Au₃VSe₄ in P4̄3m was studied in AM05+U, where its computed electronic band gap equals 0.53 eV.
Within HSE06, a (110)-oriented film of RhPtPd₂Ga₂ (film thickness ~7 Å, plane indexed on the ordered lattice, In replacing the outermost Ga atoms) is found to have a computed electronic band gap of 0.00 eV.
Within HSE06, a (100) film of Ta4Mo (about 11 Å thick ({210} on the underlying cubic axes), with Nb for the outermost Ta) is found to have a computed electronic band gap of 0.00 eV.
The (001) surface of TaW6 in I4/mmm (11.1 Å film) was studied in PBEsol, where its computed electronic band gap equals 0.00 eV.
The (001) surface of Rh8Sn in I4/mmm (3.8 Å film) was studied in HSEsol, where its computed electronic band gap equals 0.00 eV.
The (11-20) surface of Ga2Al2NP3 in R3m (3.7 Å film) was studied in HISS, where its computed electronic band gap equals 3.38 eV.
Within HSE06+D3, a sheet of InGaSTe in P-3m1 (2 layers) is found to have a computed electronic band gap of 0.80 eV.
A (10-10) film of CoPt2O6 (about 13 Å thick (on the ordered crystal's own axes), with S for the outermost O) was studied in HSE06, where its computed electronic band gap equals 0.00 eV.
SrMoO4 in P21/c was studied in HSE06, where its computed electronic band gap equals 5.92 eV.
La₅YAg₄ in P4/mmm was studied in OFR2, where its computed electronic band gap equals 0.00 eV.
La₂CuNiRu₂Ge₄ in C222 was studied in HSE06, where its computed electronic band gap equals 0.00 eV.
Within r2SCAN, a (100) slab of RbAu₂AsS₄ in I222 (film 9.3 angstroms in thickness) is found to have a computed electronic band gap of 1.37 eV.